At the r²SCAN level, Ni₂CoFeB₂ (Fmm2) shows an enthalpy of formation of -0.2 eV per atom. According to r²SCAN, PdCoSr (P-3m1) has an enthalpy of formation of -0.1 eV per atom. At the r²SCAN level, Mo₂VN₄ (Pm) shows an enthalpy of formation of -0.8 eV per atom. At the r²SCAN level, Mn₄Si₃ (P2/m) shows an enthalpy of formation of -0.3 eV per atom. At the r²SCAN level, PbTcNa₂ (P4/nmm) shows an enthalpy of formation of 0.2 eV per atom. At the GGA-PBEsol level, Co₆TaTi (Fm-3m) shows an enthalpy of formation of -0.3 eV per atom. According to HSE06, CrMn₂S₃ (C2/c) has an enthalpy of formation of -1.1 eV per atom. At the HSE06 level, TlRbI₂Br₂ (Ama2) shows an enthalpy of formation of -1.0 eV per atom. At the r²SCAN level, ZrRuO4 (P2/m) shows an enthalpy of formation of -2.4 eV per atom. According to r²SCAN, FeHfSi₃ (P6₃/mmc) has an enthalpy of formation of -0.2 eV per atom. At the r2SCAN+rVV10 level, AlSiNSeF2 (Cmcm) shows an enthalpy of formation of -2.0 eV per atom. According to r2SCAN+D4, Bi₃AsTe₃ (P2₁/m) has an enthalpy of formation of -0.2 eV per atom.